{"formula": "Ni5GaBi", "sg": "No. 123", "case": "neutral Ni-on-Ga antisite defect, supercell size: 28 atoms", "xc": "r2SCAN", "remark": "doubtful", "M_tot per cell [Bohr magnetons]": 4.327}
{"formula": "VAl2Cl8", "sg": "No. 15", "case": "neutral vanadium interstitial, supercell size: 44 atoms", "xc": "BEEF-vdW", "M_tot per cell [Bohr magnetons]": 11, "maximum local spin moment [Bohr magnetons]": 2.644}
{"formula": "CoVS3", "sg": "No. 11", "case": "neutral S vacancy (4-fold site), supercell size: 30 atoms", "xc": "LDA", "M_tot per cell [Bohr magnetons]": 0.015, "maximum local spin moment [Bohr magnetons]": 0.010}
{"formula": "GeO2", "sg": "No. 62", "case": "Ga-on-Ge substitution, substitution level 1/8", "xc": "DD-r2SCANH", "M_tot per cell [Bohr magnetons]": 1}
{"formula": "HfSn3S3Se5", "sg": "No. 156", "case": "Cl-on-S substitution (site 3 of 3), substitution level 1/9", "xc": "PBE0", "remark": "doubtful", "M_tot per cell [Bohr magnetons]": 0.500, "maximum local spin moment [Bohr magnetons]": 0.048}
{"formula": "La2TaNbO8", "sg": "No. 3", "case": "P-on-O substitution (site 1 of 4), x_P = 12.5%", "xc": "optB88-vdW", "M_tot per cell [Bohr magnetons]": 1, "maximum local spin moment [Bohr magnetons]": 0.562}
{"formula": "PdCuGaO4", "sg": "No. 74", "case": "neutral Ga vacancy, supercell size: 28 atoms", "xc": "PBEsol0", "M_tot per cell [Bohr magnetons]": 3, "maximum local spin moment [Bohr magnetons]": 0.708}
{"formula": "NaZr2VF11", "sg": "No. 12", "case": "O-on-F substitution (site 4 of 5), substitution level 1/22", "xc": "rMS-RPBEl", "M_tot per cell [Bohr magnetons]": 5, "maximum local spin moment [Bohr magnetons]": 2.371}
{"formula": "BaSrTiS4", "sg": "No. 11", "case": "Ag-on-Sr substitution, substitution level 1/4", "xc": "r2SCAN", "M_tot per cell [Bohr magnetons]": 0.996, "maximum local spin moment [Bohr magnetons]": 0.205}
{"formula": "Rb2ScInCl6", "sg": "No. 148", "case": "neutral Rb vacancy, supercell size: 30 atoms", "xc": "PBEsol", "M_tot per cell [Bohr magnetons]": 1, "maximum local spin moment [Bohr magnetons]": 0.340}
{"formula": "LaSe2", "sg": "No. 28", "case": "Sb-on-Se substitution (site 4 of 4), substitution level 1/16", "xc": "TASK", "remark": "doubtful", "M_tot per cell [Bohr magnetons]": 0.332, "maximum local spin moment [Bohr magnetons]": 0.051}
{"formula": "CaCr2Se4", "sg": "No. 10", "case": "Mn-on-Cr substitution (site 2 of 2), substitution level 1/8", "xc": "r2SCAN+rVV10", "M_tot per cell [Bohr magnetons]": 25.01, "maximum local spin moment [Bohr magnetons]": 4.022}